RPBE run on (1 1 0)-oriented InGd surface (P4/mmm, #123) finished: adsorption energy of atomic hydrogen at the GGA-RPBE level = -0.31 eV, RPBE adsorption energy of OH = -1.35 eV, ΔE_H* − ΔE_OH* from RPBE = 1.04 eV
RPBE run on (0 1 0)-oriented rubidium metatitanate surface (Cmce, #64) (remark: relaxed again to a volume 10% larger than its try's) finished: adsorption energy of atomic hydrogen at the GGA-RPBE level = 0.95 eV